First-principles data

Within DFT (r2SCAN), AgPtB [P-3m1] ([11-20] axis strained uniaxially by -2%) is found to have a V/N of 13 Å³/atom.
Sr2HfNiO6 [P4/mmm] (-0.75% biaxial strain in the (110) plane) was studied in DFT-PBEsol (remark: doubtful: the average over energy may be far from the value at the Fermi level itself, and can even change the other way), where its D(E) averaged from about 0.2 eV below to about 0.2 eV above EF equals 0.864 states/eV per atom.
Within SevenNet-0 (machine-learned potential), CrRu2MgZn [Pmmn] ((100)-plane biaxial strain: +2.25%, cell clamped out of plane) is found to have an E_strain of 10.02 meV/atom and an average in-plane normal stress (+ tensile, − compressive) of 4.229 GPa.
C20H14N2 [P-1] (at p = 2 GPa) was studied in vdW-DF2, where its CBM effective mass equals 2.77 mₑ.
Within DFT (r2SCAN), Ti6CrWFe4 [I4/mmm] is found to have a ρ_calc of 7.672 g/cm^3, a mean distance to the closest neighbouring atom of 2.579 angstrom, an a-axis length of 4.204 angstrom, a c-axis length of 18.28 angstrom and an avg. NN distance at the Cr site (14 neighbors) of 2.816 angstrom.
Within DFT-PBEsol, HfAuB4 [P6/mmm] (remark: without LO-TO splitting) is found to have an ω_max(Γ) of 838 cm-1.
In4Al2P3As3 [P3m1] was studied in GAM, where its harmonic mean of the directional hole effective masses equals 0.139 mₑ, its isotropic shear modulus μ (Hill approximation) equals 34.38 GPa, its Young's modulus (Voigt–Reuss–Hill average) equals 85.35 GPa, its stiffness matrix element C11 equals 106.2 GPa and its stiffness matrix element C12 equals 32.30 GPa.
Within DFT (LDA), Co3Pd5 [P4/mmm] is found to have a min. optical phonon freq. at Γ (imag. as negative) of 69.29 cm-1.